DFT results

## monoclinic Ga2SSeTe (No. 8), (010) face, 7.8 Å film
DFT-HSE06 results
conduction band minimum below the vacuum level: 3.54 eV

## hexagonal Zr2N2Se (No. 194), (10-11) face, 9.2 Å film
HISS results
conduction band minimum below the vacuum level: 4.34 eV

## GeAs2, sheet
DFT-PBEsol results
conduction band minimum below the vacuum level: 3.98 eV

## cubic NaCaP (No. 216), (110) face, 4.7 Å film
r2SCAN+D3(BJ) results
conduction band minimum below the vacuum level: 2.20 eV

## monoclinic Pb5Sn2Se7 (No. 12), (010) face, 13.4 Å film
MS0 results
conduction band minimum below the vacuum level: 3.61 eV

## trigonal La2LuScO6 (No. 156), (11-20) face, 5.6 Å film
SOGGA results
conduction band minimum below the vacuum level: 1.37 eV

## monoclinic In3AlN3P (No. 8), (010) face, 10.7 Å film
DFT (LDA) results
conduction band minimum below the vacuum level: 4.39 eV

## Pb3SnSe4 (P4/mmm), (110) surface, 9.1 Å film
DFT-r2SCAN results
conduction band minimum below the vacuum level: 3.62 eV